We ran MACE-MPA-0 (machine-learned potential) on InGaScAlO6 (space group Cm) (-1.5% biaxial strain in the (001) plane) and found that its E_strain is 5.020 meV per atom and its half-trace of the in-plane stress tensor (compression negative) is -4.475 GPa.
When alumotantite (AlO4Ta) (+0.8% isotropic strain within the (010) plane) is calculated with PBEsol, the E_strain is 1.786 meV per atom and the half-trace of the in-plane stress tensor (compression negative) is 3.508 GPa.
When AgAuF4 (space group I4/mcm) (-1% isotropic strain within the (001) plane) is calculated with r2SCAN, the E_strain is 0.744 meV per atom and the half-trace of the in-plane stress tensor (compression negative) is -0.538 GPa.
When GeSi2N4 (space group Pm) (-3.6% biaxial strain in the (100) plane) is calculated with GFN1-xTB (tight binding), the E_strain is 29.64 meV per atom and the half-trace of the in-plane stress tensor (compression negative) is -11.51 GPa.
When ReW3 (space group Immm) (ε = +4.5% along [001], all other strain components zero) is calculated with MACE-MPA-0 (machine-learned potential), the E_strain is 46.19 meV per atom and the σ_uniaxial (tensile > 0) is 19.12 GPa.
We ran SevenNet-l3i5 (machine-learned potential) on AgCrO2 (space group C2/m) (-1.5% isotropic strain within the (010) plane) (remark: doubtful) and found that its E_strain is 4.593 meV per atom and its half-trace of the in-plane stress tensor (compression negative) is -3.912 GPa.
We ran PBEsol on Hf4O12SnZn3 (space group Im-3) (uniaxially strained by +2.4% along [110]) and found that its E_strain is 4.140 meV per atom and its σ_uniaxial (tensile > 0) is 4.918 GPa.
When FeMnNi6 (space group P4/mmm) (ε = +3.6% along [001], all other strain components zero) is calculated with MEAM (force field), the E_strain is 10.75 meV per atom and the σ_uniaxial (tensile > 0) is 8.219 GPa.